DFT results

| Compound | Space group | System | Method | Remark | Quadrupole coupling eQVzz/h of ⁹¹Zr [MHz] | Net spin on the atom (in its Voronoi cell) [electrons] |
|---|---|---|---|---|---|---|
| monoclinic ZrO2 | P21/c | Hf on Zr's site next to N on O's site, charge 0, spin 1/2, on the O site with 3 Zr at a mean 2.09 Å, about C1 symmetry, nucleus: Zr with 6 O at 2.04 to 2.27 Å and 1 N at 2.20 Å, 2.2 Å from the atom with the most spin | PBEsol on HSE06 geometries | this charge is never the stable one | -28.2 | -0.007 |